amorphous In-Zn-O with In:Zn = 1:1, Zn atom (bonded to 4 O at 1.88 to 2.06 Å), non-defective cell, melt-quench realization 4 by r2SCAN (remark: such values missed their lab check; a learned potential made the glass) -> quadrupole coupling C_Q of ⁶⁷Zn -30.8 MHz, field-gradient asymmetry η 0.18
amorphous Ga-Zn oxide (Ga:Zn = 1:1), Zn atom (bonded to 3 O; to 4 O without the defect; 2.77 Å from the defect) at an O vacancy (charge +2; the missing O was bonded to 2 Ga and 2 Zn; nearest metals Ga at 1.8 Å, Ga at 2.4 Å, Zn at 2.5 Å, Zn at 2.8 Å and Zn at 2.8 Å) by HSE06 on r2SCAN geometries (remark: such values missed their lab check; a learned potential made the glass; includes a lasting rearrangement of the glass) -> quadrupole coupling C_Q of ⁶⁷Zn 53.0 MHz
amorphous In-Zn-O with In:Zn = 1:2, Zn atom (bonded to 4 O at 1.94 to 2.07 Å), non-defective cell, melt-quench realization 1 by HSE06 on r2SCAN geometries (remark: such values missed their lab check; a learned potential made the glass) -> quadrupole coupling C_Q of ⁶⁷Zn 20.5 MHz
low-density non-crystalline InGaZnO4 (mass density 5.53 g/cm³), Zn atom (bonded to 5 O; to 4 O without the defect; 2.91 Å from the defect) at interstitial H (charge +1; as a hydroxyl; nearest metals Ga at 2.3 Å, Zn at 2.6 Å, Zn at 2.9 Å, Zn at 3.6 Å and Zn at 3.6 Å) by r2SCAN (remark: such values missed their lab check; a learned potential made the glass; includes a lasting rearrangement of the glass) -> quadrupole coupling C_Q of ⁶⁷Zn -26.6 MHz, field-gradient asymmetry η 0.60
a-In–Ga–Zn–O with cation ratio In:Ga:Zn = 2:2:1, Zn atom (bonded to 4 O at 1.98 to 2.09 Å), non-defective cell, melt-quench realization 8 by LAK on r2SCAN geometries (remark: such values missed their lab check; a learned potential made the glass) -> quadrupole coupling C_Q of ⁶⁷Zn 17.2 MHz
amorphous Ga-Zn-O with Ga:Zn = 1:2, Zn atom (bonded to 4 O at 1.91 to 2.08 Å), non-defective cell, melt-quench realization 1 by r2SCAN (remark: such values missed their lab check; a learned potential made the glass) -> quadrupole coupling C_Q of ⁶⁷Zn 16.1 MHz, field-gradient asymmetry η 0.12
amorphous In-Zn-O with In:Zn = 1:5, Zn atom (bonded to 4 O at 1.88 to 2.08 Å) (the lower in coupling of 2 such), non-defective cell, melt-quench realization 1 by r2SCAN with semicore states (remark: such values missed their lab check; a learned potential made the glass) -> quadrupole coupling C_Q of ⁶⁷Zn -30.8 MHz
amorphous In-Ga-Zn oxide (In:Ga:Zn = 2:3:1), Zn atom (bonded to 4 O; 3.71 Å from the defect) at interstitial H (charge -1; as H on metal; nearest metals Zn at 1.6 Å, Ga at 2.6 Å, Ga at 2.7 Å, Ga at 3.1 Å and Ga at 3.1 Å) by LAK on r2SCAN geometries (remark: such values missed their lab check; a learned potential made the glass; usually not the lowest form at this charge) -> quadrupole coupling C_Q of ⁶⁷Zn 23.7 MHz
amorphous In-Ga-Zn oxide (In:Ga:Zn = 1:3:6), Zn atom (bonded to 4 O; 2.87 Å from the defect) at interstitial H (charge -1; as H on metal; nearest metals Zn at 1.6 Å, Ga at 2.4 Å, Zn at 2.8 Å, Zn at 2.9 Å and Zn at 3.0 Å) by r2SCAN (remark: such values missed their lab check; a learned potential made the glass; usually not the lowest form at this charge) -> quadrupole coupling C_Q of ⁶⁷Zn -20.5 MHz, field-gradient asymmetry η 0.42
a-In–Ga–Zn–O with cation ratio In:Ga:Zn = 2:1:1, Zn atom (bonded to 5 O; 2.59 Å from the defect) at interstitial H (charge +1; as a hydroxyl; nearest metals Zn at 2.4 Å, In at 2.6 Å, Zn at 2.6 Å, Ga at 2.7 Å and In at 2.8 Å) by LAK on r2SCAN geometries (remark: such values missed their lab check; a learned potential made the glass; includes a lasting rearrangement of the glass) -> quadrupole coupling C_Q of ⁶⁷Zn 7.7 MHz
a-In–Ga–Zn–O with cation ratio In:Ga:Zn = 2:1:2, Zn atom (with a share of the trapped electrons; neighbours O at 1.94, 1.99 and 2.17 Å; nearest metal In at 2.54 Å; 3.84 Å from the defect) at interstitial H (charge -1; as a hydroxyl; nearest metals Zn at 2.4 Å, In at 2.5 Å, Zn at 2.7 Å, Zn at 2.7 Å and In at 2.9 Å) by LAK on r2SCAN geometries (remark: such values missed their lab check; a learned potential made the glass; metals trap two of the electrons, and in HSE06 such forms are almost never as stable as charge +1; includes a lasting rearrangement of the glass) -> quadrupole coupling C_Q of ⁶⁷Zn -22.9 MHz, field-gradient asymmetry η 0.81
a-In–Ga–Zn–O with cation ratio In:Ga:Zn = 3:1:2, Zn atom (bonded to 5 O at 1.99 to 2.39 Å), non-defective cell, melt-quench realization 5 by r2SCAN (remark: such values missed their lab check; a learned potential made the glass; the sign means little, as η is near 1) -> quadrupole coupling C_Q of ⁶⁷Zn -18.2 MHz, field-gradient asymmetry η 1
a-In–Ga–Zn–O with cation ratio In:Ga:Zn = 5:1:6, Zn atom (bonded to 4 O; 2.11 Å from the defect) at an O vacancy (charge 0; the missing O was bonded to 2 In and 2 Zn; nearest metals In at 1.6 Å, Zn at 1.8 Å, Zn at 2.1 Å, In at 2.3 Å and Ga at 3.7 Å) by HSE06 on r2SCAN geometries (remark: such values missed their lab check; a learned potential made the glass) -> quadrupole coupling C_Q of ⁶⁷Zn -7.1 MHz
a-In–Ga–Zn–O with cation ratio In:Ga:Zn = 1:3:2, Zn atom (bonded to 4 O at 1.97 to 2.14 Å), non-defective cell, melt-quench realization 5 by HSE06 on r2SCAN geometries (remark: such values missed their lab check; a learned potential made the glass) -> quadrupole coupling C_Q of ⁶⁷Zn -18.9 MHz
amorphous In-Zn-O with In:Zn = 1:3, Zn atom (bonded to 4 O; 3.19 Å from the defect) at an O vacancy holding two H (charge +2; as one H on metal and a hydroxyl; the missing O was bonded to 1 In and 3 Zn; nearest metals Zn at 1.9 Å, Zn at 1.9 Å, In at 2.4 Å, Zn at 2.5 Å and Zn at 3.0 Å) by r2SCAN (remark: such values missed their lab check; a learned potential made the glass) -> quadrupole coupling C_Q of ⁶⁷Zn -23.8 MHz, field-gradient asymmetry η 0.17
a-In–Ga–Zn–O with cation ratio In:Ga:Zn = 1:1:4, Zn atom (bonded to 4 O; to 5 O without the defect; 3.31 Å from the defect) at an O vacancy (charge +2; the missing O was bonded to 1 In, 1 Ga and 2 Zn; nearest metals Ga at 2.0 Å, Zn at 2.1 Å, Zn at 2.6 Å, In at 2.7 Å and Zn at 3.2 Å) by r2SCAN (remark: such values missed their lab check; a learned potential made the glass; includes a lasting rearrangement of the glass) -> quadrupole coupling C_Q of ⁶⁷Zn 29.9 MHz, field-gradient asymmetry η 0.67
amorphous Ga-Zn-O with Ga:Zn = 1:5, Zn atom (bonded to 4 O at 1.95 to 2.03 Å), non-defective cell, melt-quench realization 2 by r2SCAN with semicore states (remark: such values missed their lab check; a learned potential made the glass) -> quadrupole coupling C_Q of ⁶⁷Zn -12.2 MHz
amorphous In-Ga-Zn oxide (In:Ga:Zn = 1:1:2), Zn atom (bonded to 4 O; to 5 O without the defect; 3.99 Å from the defect) at an O vacancy holding two H (charge 0; as two H on metals; the missing O was bonded to 2 In and 2 Zn; nearest metals Zn at 2.1 Å, Zn at 2.2 Å, In at 2.2 Å, In at 2.5 Å and Zn at 3.5 Å) by r2SCAN (remark: such values missed their lab check; a learned potential made the glass) -> quadrupole coupling C_Q of ⁶⁷Zn -18.3 MHz, field-gradient asymmetry η 0.51
a-In–Ga–Zn–O with cation ratio In:Ga:Zn = 4:1:1, Zn atom (bonded to 5 O; 3.61 Å from the defect) at an O vacancy holding two H (charge 0; as two H on metals; the missing O was bonded to 2 In, 1 Ga and 1 Zn; nearest metals Ga at 2.0 Å, In at 2.4 Å, Zn at 2.4 Å, In at 2.5 Å and In at 3.2 Å) by r2SCAN (remark: such values missed their lab check; a learned potential made the glass) -> quadrupole coupling C_Q of ⁶⁷Zn 31.5 MHz, field-gradient asymmetry η 0.41
a-In–Ga–Zn–O with cation ratio In:Ga:Zn = 2:1:3, Zn atom (bonded to 4 O at 1.92 to 2.07 Å) (the 2nd highest in coupling of 3 such), non-defective cell, melt-quench realization 2 by LAK on r2SCAN geometries (remark: such values missed their lab check; a learned potential made the glass) -> quadrupole coupling C_Q of ⁶⁷Zn 20.0 MHz
amorphous In-Zn-O with In:Zn = 2:1, Zn atom (bonded to 4 O; 2.98 Å from the defect) at an O vacancy holding two H (charge +2; as one H on metal and a hydroxyl; the missing O was bonded to 4 In; nearest metals In at 2.1 Å, In at 2.2 Å, In at 2.7 Å, In at 3.1 Å and In at 3.5 Å) by r2SCAN (remark: such values missed their lab check; a learned potential made the glass) -> quadrupole coupling C_Q of ⁶⁷Zn 21.4 MHz, field-gradient asymmetry η 0.73
a-In–Ga–Zn–O with cation ratio In:Ga:Zn = 4:2:3, Zn atom (bonded to 4 O; 3.84 Å from the defect) at interstitial H (charge -1; as H on metal; nearest metals In at 1.9 Å, In at 1.9 Å, Ga at 2.8 Å, Ga at 2.9 Å and In at 3.2 Å) by LAK on r2SCAN geometries (remark: such values missed their lab check; a learned potential made the glass; usually not the lowest form at this charge) -> quadrupole coupling C_Q of ⁶⁷Zn 22.5 MHz